First-principles data

Calculations on neutral Pt(Al) (site 4 of 4) in TiWPt2Al4 in Pmm2 (32-atom supercell, elemental reference states) with rev-vdW-DF2 (remark: doubtful: it includes the strain energy of another functional's geometry) yield an E_f of 0.48 eV.